{"formula": "Ta-Rh-Ni-Cu compound TaRhNiCu", "sg": "I-4m2", "case": "(1 0 0) slab, slab thickness = 7.6 Å", "xc": "HSE12s", "remark": "doubtful: it includes the strain energy of another functional's geometry", "surface energy γ [J/m²]": 2.59}
{"formula": "Mg-In-Ga compound Mg3In2Ga", "sg": "Cmmm", "case": "(0 1 0) slab, slab thickness = 20.4 Å", "xc": "r2SCAN+SOC", "remark": "doubtful: it includes the strain energy of another functional's geometry", "surface energy γ [J/m²]": 0.68}
{"formula": "TlCO2H", "sg": "Pnna", "case": "(0 0 1) slab, slab thickness = 8.7 Å", "xc": "SevenNet-l3i5 (machine-learned potential)", "surface energy γ [J/m²]": 0.17}
{"formula": "Cs2Sb", "sg": "Pnma", "case": "(100) surface, 16.0 Å film", "xc": "r²SCAN", "surface energy γ [J/m²]": 0.19}
{"formula": "ThCuAsO", "sg": "P4/nmm", "case": "(1 0 0) slab, slab thickness = 7.9 Å", "xc": "HSE06", "remark": "doubtful: it includes the strain energy of another functional's geometry", "surface energy γ [J/m²]": 1.39}
{"formula": "silver bromide AgBr3", "sg": "R-3m", "case": "(11-20) slab, slab thickness = 6.3 Å", "xc": "SCAN+rVV10", "remark": "doubtful: it includes the strain energy of another functional's geometry", "surface energy γ [J/m²]": 0.20}
{"formula": "iridium gold silicide Ir2AuSi2", "sg": "I4/mmm", "case": "(1 0 1) slab, slab thickness = 10.4 Å", "xc": "PBEsol", "surface energy γ [J/m²]": 2.20}
{"formula": "Ag5Se2S", "sg": "Imm2", "case": "(100) surface, 8.8 Å film", "xc": "PET-OMAD-S (machine-learned potential)", "remark": "doubtful: the cells may differ in a second way, such as a distortion that only some of them made, so their differences needn't come from the stated change", "surface energy γ [J/m²]": 0.22}